First-principles data

## ordered ZnS₀.₅Se₀.₅ (I4̄2d)
r2SCAN results
ΔHf: -0.92 eV atom⁻¹

## Sr₂SnO₄ (distrontium stannate) (P2₁/m)
PBEsol results
volume per atom: 17.6 Å^3/atom

## ordered AlP₀.₈As₀.₂ (I4̄m2)
PET-OMAD-S (machine-learned potential) results
remark: without LO-TO splitting
highest optical phonon frequency at Γ: 466 1/cm

## KAs4O6Cl (P6/mmm)
vdW-DF3-opt2 results
computed energy band gap: 3.15 eV

## wurtzite ZnTe (P63mc), +2% biaxial strain in the (11-20) plane
PBEsol+D3(BJ) results
min. optical phonon freq. at Γ (imag. as negative): 30.89 1/cm

## TiCoAl₅ (P4/mmm)
PET-OMat-S (machine-learned potential) results
min. optical phonon freq. at Γ (imag. as negative): 176.4 1/cm

## NaAuS (Cmcm)
PBEsol results
vt (polycrystal): 1.146 km/s
Debye temperature ΘD from the average sound velocity: 135.1 K

## ScAu₅ (P6̄2m)
HSE06 results
remark: doubtful: the average over energy may be far from the value at the Fermi level itself, and can even change the other way
density of electronic states g(E) within roughly 0.2 eV on either side of the Fermi level: 0.414 states/eV per atom